crystal; space group; case; functional; remark; result
Ge; Fd-3m; K in an interstitial site at the coherent twin boundary with (111) twin plane, net charge +1 e; PBEsol on rescaled r²SCAN geometries (VASP); not checked against measurements; segregation energy (on the lowest site in the fault, negative if bound) -1.161 eV
Pt; Fm-3m; Fe_Pt at the unstable stacking fault along the 1/6[11-2] slip path on (111); r²SCAN; "not checked against measurements; this method probably overstates the magnetism"; "segregation energy (on the site nearest the fault plane, negative if bound) 0.053 eV; segregation energy (on the lowest site near the fault, negative if bound) -0.034 eV; change in the fault energy per 1% of sites (estimated for a dilute random solution) -2.6 mJ/m²"
NiAl(110) slab with one C atom substituted at the Al site 2.1 Å below its Al/Ni-terminated surface; -; C shifts off the site during geometry optimization; BEEF-vdW on rescaled rev-vdW-DF2 geometries; "the same calculation in rev-vdW-DF2 missed its lab check on pure metals; metastable, as a structure with a displaced host atom lies lower; reference state: metastable, as a structure with a displaced host atom lies lower"; segregation energy (from the like site 4.2 Å deep, negative if this site is favored) -0.58 eV
SiC; P6_3mc; Ti_Si substitutional defect at a (0001) double Shockley SF (DSSF) with (6,2) stacking, 4H polytype, Zhdanov stacking sequence running towards the silicon face, in the 0 charge state; r²SCAN (VASP); not checked against measurements; "segregation energy (on the site nearest the fault plane, negative if bound, from the bulk's cubic site) 0.089 eV; segregation energy (on the lowest site near the fault, negative if bound, from the bulk's cubic site) 0.085 eV"
Mo; Im-3m; Hf_Mo at the unstable stacking fault along the 1/2[1-11] slip path on (110); PBEsol on r²SCAN geometries; not checked against measurements; segregation energy (on the site nearest the fault plane, negative if bound) -0.153 eV
Au; Fm-3m; V on Au's site at the intrinsic stacking fault on (111); RPBE on r²SCAN geometries; not checked against measurements; "segregation energy (on the site nearest the fault plane, negative if bound) 0.056 eV; segregation energy (on the lowest site near the fault, negative if bound) 0.004 eV"
IrAl; Pm-3m; Cr_Ir at the (110) APB, 1/2[1-11] shift, after a sideways translation away from the ideal geometry; PBEsol on r²SCAN geometries; not checked against measurements; segregation energy (on the site nearest the fault plane, negative if bound) -0.113 eV
CoSi(100) slab with one Ga atom substituted at the Si site 3.0 Å below its Co/Si-terminated surface; -; -; rev-vdW-DF2; this method missed its lab check on pure metals; segregation energy (from the like site 4.4 Å deep, negative if this site is favored) 0.01 eV
Ru; P6_3/mmc; F in an interstitial site at the coherent twin boundary with (10-11) twin plane; r²SCAN; not checked against measurements; segregation energy (on the lowest site in the fault, negative if bound) -1.297 eV
Rh; Fm-3m; substitutional Mg on the Rh site at the (111) intrinsic stacking fault; PBEsol on r²SCAN geometries; not checked against measurements; segregation energy (on the site nearest the fault plane, negative if bound) -0.193 eV
AlN; P6_3mc; C_Al at the inversion domain boundary with the IDB* structure on the (10-10) plane, net charge +1 e; PBEsol on r²SCAN geometries; not checked against measurements; "segregation energy (on the site nearest the fault plane, negative if bound) -0.152 eV; segregation energy (on the lowest site near the fault, negative if bound) -0.189 eV"
InP; F-43m; substitutional Bi on the P site at the (111) intrinsic stacking fault, net charge 0 e; r²SCAN (VASP); not checked against measurements; "segregation energy (on the site nearest the fault plane, negative if bound) -0.007 eV; segregation energy (on the lowest site near the fault, negative if bound) -0.008 eV; change in the fault energy per 1% of sites (of the P sites, estimated for a dilute random solution) 0.3 mJ/m²"
ZnTe; F-43m; Mg replacing Zn at the coherent twin interface with (111) twin plane, rotation twin, q = 0; r²SCAN; not checked against measurements; "segregation energy (on the site nearest the fault plane, negative if bound) -0.014 eV; change in the fault energy per 1% of sites (estimated for a dilute random solution) -0.2 mJ/m²"
NiSi(111) slab with one Zr atom substituted at the Ni site 1.7 Å below its Ni/Si-terminated surface; -; shortest axis b, longest axis c, zirconium relaxes out of the lattice site; BEEF-vdW on rescaled rev-vdW-DF2 geometries; "the same calculation in rev-vdW-DF2 missed its lab check on pure metals; a whole plane shifted sideways, so it may depend on the slab's size; metastable, as a structure with a displaced host atom lies lower; reference state: metastable, as a structure with a displaced host atom lies lower"; segregation energy (from the like site 4.0 Å deep, negative if this site is favored) -1.28 eV
C in place of one Ti atom 0.2 Å below the TiN(100) surface; -; C shifts off the site during geometry optimization; BEEF-vdW on rescaled rev-vdW-DF2 geometries; "the same calculation in rev-vdW-DF2 missed its lab check on pure metals; a host atom moved far off its site; reference state: run without spin, though it may be magnetic"; segregation energy (from the like site 4.2 Å deep, negative if this site is favored) -2.03 eV
GaN; F-43m; substitutional O on the N site at the (111) intrinsic stacking fault, net charge +1 e; PBEsol on r²SCAN geometries; not checked against measurements; "segregation energy (on the site nearest the fault plane, negative if bound, from the side of the polar fault on which the guest's energy is lower) 0.100 eV; segregation energy (on the lowest site near the fault, negative if bound, from the side of the polar fault on which the guest's energy is lower) 0.002 eV"